ZrFeSi2 (Pnma, #62) by r²SCAN -> ΔEf -0.56 eV/atom
C23H14N2 (P21) by r2SCAN+rVV10 shifted to the HSE06 gap -> theoretical energy difference ΔE (absorption onset minus band gap) 0.12 eV, photon energy at which the direct absorption coefficient reaches 10 μm⁻¹ 2.63 eV, direct absorption coefficient at 589 nm 0.00 per μm, ideal solar conversion efficiency of a 0.5 micron thick PV cell without phonon-assisted absorption 9.0 %
Pt6Zn8Ga (R-3) by r²SCAN -> ΔEf -0.49 eV/atom
SrIrPdGaSn (P4/nmm, #129) by r²SCAN -> bulk elastic modulus 102 GPa
Hf2InAl (P4/mmm, #123) by r²SCAN -> electric field gradient Vzz at Hf 11.6 ×10²¹ V/m², hafnium electric field gradient (EFG) asymmetry parameter 0.00, absolute value of the nuclear quadrupole coupling constant of hafnium 943 MHz, highest NQR transition frequency for Hf 202 MHz, electric field gradient Vzz at In -13.9 ×10²¹ V/m², indium electric field gradient (EFG) asymmetry parameter 0.00
PaPuCl5 (P21/m, #11) by r2SCAN+rVV10 -> site-projected magnetic moment of Pa 1.51 Bohr magnetons, site-projected magnetic moment of Pu 5.14 Bohr magnetons
In2AlMoO6 (R3) by HSE06 -> theoretical minimum vertical gap between the valence and conduction bands 1.81 eV
Na4ThS4 (C2/m, #12) by r2SCAN+rVV10 -> theoretical minimum vertical gap between the valence and conduction bands 3.01 eV, theoretical electronic band gap Eg with SOC included 2.98 eV